Crystal; Space group; System; Functional; Remark; Result
molybdenum; Im-3m; freestanding 1.1 nm thick membrane with (100) surface orientation, made, 7 atomic planes, ordered array of 10.1 N adatoms per nm² on the upper surface, at 300 K, current flow in the [011] direction; DFT-r2SCAN; "not checked against measurements; magnetic here, unlike the bulk, perhaps spuriously; another spin state competes"; "ballistic Landauer conductance per width 11.5 G₀/nm; area-normalized ballistic conductance 0.807 ×10¹⁵ S/m²; ballistic conductance per unit area normalised by its bulk value 0.701; fraction of bulk conductivity at the same constant scattering time 0.325; percentage of ballistic conductance carried by majority-spin electrons 57 %"
ruthenium; P63/mmc; freestanding 2.99 nm thick membrane with (0001) surface orientation, made, 14 atomic planes, ordered array of 7.9 O adatoms per nm² on the upper surface, at 300 K, current flow in the [11-20] direction; PBEsol on rescaled r2SCAN geometries; "not checked against measurements; a slightly lower magnetic state may exist"; "G_ball/W (ΔE_F = -0.2 eV) 49.0 G₀/nm; G_ball/W (ΔE_F = -0.1 eV) 49.1 G₀/nm; G_ball/W (ΔE_F = +0.1 eV) 50.8 G₀/nm; G_ball/W (ΔE_F = +0.2 eV) 51.6 G₀/nm"
molybdenum phosphide; P-6m2; freestanding 1.75 nm thick membrane with (0001) surface orientation, made, 11 atomic layers, Mo-terminated on both sides, ordered N adlayer of 5.5 atoms/nm² on the top surface, T = 300 K, transport along [1-100]; DFT-r2SCAN; not checked against measurements; "ballistic Landauer conductance per width 10.0 G₀/nm; area-normalized ballistic conductance 0.443 ×10¹⁵ S/m²; ballistic conductance per unit area normalised by its bulk value 0.747; fraction of bulk conductivity at the same constant scattering time 0.405; G_bal/G_bal,clean along the same crystal direction 0.786"
tungsten carbide; P-6m2; freestanding 4.97 nm thick membrane with (0001) surface orientation, made, 35 atomic layers, W-terminated on both sides, T = 300 K, transport along [1-100]; RPBE on rescaled r2SCAN geometries; "not checked against measurements; its bands differ slightly from the self-consistent ones"; "ballistic Landauer conductance per width 19.4 G₀/nm; area-normalized ballistic conductance 0.300 ×10¹⁵ S/m²; ballistic conductance per unit area normalised by its bulk value 1.09; fraction of bulk conductivity at the same constant scattering time 1.08"
molybdenum disilicide; I4/mmm; freestanding 1.78 nm thick membrane with (101) surface orientation, made, 18-atomic-layer slab, both surfaces Si-terminated, unrelaxed spacing of 0.99 Å to the subsurface Mo layer, T = 300 K, transport along [010]; RPBE on rescaled r2SCAN geometries; not checked against measurements; "G_ball/W (ΔE_F = -0.2 eV) 10.2 G₀/nm; G_ball/W (ΔE_F = -0.1 eV) 8.91 G₀/nm; G_ball/W (ΔE_F = +0.1 eV) 7.51 G₀/nm; G_ball/W (ΔE_F = +0.2 eV) 6.42 G₀/nm"
cobalt monosilicide; P213; freestanding 0.66 nm thick membrane with (100) surface orientation, made, 12 atomic planes, Co/Si-terminated top and bottom, each cut 0.87 Å above the next Co/Si plane, 300 K, J ∥ higher-σ in-plane <100> axis; PBEsol on rescaled r2SCAN geometries; "not checked against measurements; functionals differ widely on its moments"; "ballistic Landauer conductance per width 3.44 G₀/nm; area-normalized ballistic conductance 0.405 ×10¹⁵ S/m²; ballistic conductance per unit area normalised by its bulk value 5.35; fraction of bulk conductivity at the same constant scattering time 4.71; percentage of ballistic conductance carried by majority-spin electrons 47 %"
copper dialuminide; I4/mcm; freestanding 0.99 nm thick membrane with (110) surface orientation, made, 9 atomic layers, Al termination on both faces, as-cut d_12 = 1.35 Å to the subsurface Al layer, ordered O overlayer on the top face, coverage 4.9 atoms nm⁻², T = 300 K, I ∥ [1-1-1]; PBEsol on rescaled r2SCAN geometries; not checked against measurements; "G_ball/W (ΔE_F = -0.2 eV) 7.24 G₀/nm; G_ball/W (ΔE_F = -0.1 eV) 7.50 G₀/nm; G_ball/W (ΔE_F = +0.1 eV) 7.41 G₀/nm; G_ball/W (ΔE_F = +0.2 eV) 6.81 G₀/nm"
gold; Fm-3m; freestanding 0.24 nm thick membrane with (111) surface orientation, made, 1 monolayer, 300 K, transport along [10-1]; DFT-r2SCAN; not checked against measurements; "G_ball/W (ΔE_F = -0.2 eV) 3.02 G₀/nm; G_ball/W (ΔE_F = -0.1 eV) 3.08 G₀/nm; G_ball/W (ΔE_F = +0.1 eV) 3.14 G₀/nm; G_ball/W (ΔE_F = +0.2 eV) 3.17 G₀/nm"
Pt; Fm-3m; free-standing 4.07 nm thick (111) film, 18 atomic layers, 300 K, current along [10-1]; PBEsol + non-self-consistent spin-orbit coupling; not checked against measurements; "ballistic Landauer conductance per width 81.0 G₀/nm; area-normalized ballistic conductance 1.54 ×10¹⁵ S/m²; ballistic conductance per unit area normalised by its bulk value 0.875; fraction of bulk conductivity at the same constant scattering time 0.747"
ruthenium aluminide; Pm-3m; freestanding 1.04 nm thick membrane with (100) surface orientation, made, 7 atomic layers, Al-terminated on both sides, T = 300 K, transport along [011]; RPBE on rescaled r2SCAN geometries; not checked against measurements; "ballistic Landauer conductance per width 9.84 G₀/nm; area-normalized ballistic conductance 0.721 ×10¹⁵ S/m²; ballistic conductance per unit area normalised by its bulk value 0.543; fraction of bulk conductivity at the same constant scattering time 0.568"
rhodium; Fm-3m; freestanding 0.67 nm thick membrane with (110) surface orientation, made, 5 atomic planes, ordered array of 9.8 O adatoms per nm² on the upper surface, at 300 K, current flow in the [1-10] direction; RPBE on rescaled r2SCAN geometries; "not checked against measurements; functionals differ widely on its moments"; "G_ball/W (ΔE_F = -0.2 eV) 13.3 G₀/nm; G_ball/W (ΔE_F = -0.1 eV) 12.4 G₀/nm; G_ball/W (ΔE_F = +0.1 eV) 10.3 G₀/nm; G_ball/W (ΔE_F = +0.2 eV) 10.1 G₀/nm"
iridium; Fm-3m; freestanding 0.67 nm thick membrane with (111) surface orientation, made, 3 atomic planes, ordered array of 7.8 H adatoms per nm² on the upper surface, at 300 K, current flow in the [1-21] direction; RPBE on rescaled r2SCAN geometries; not checked against measurements; "ballistic Landauer conductance per width 13.6 G₀/nm; area-normalized ballistic conductance 1.56 ×10¹⁵ S/m²; ballistic conductance per unit area normalised by its bulk value 0.792; fraction of bulk conductivity at the same constant scattering time 0.637; G_bal/G_bal,clean along the same crystal direction 0.776"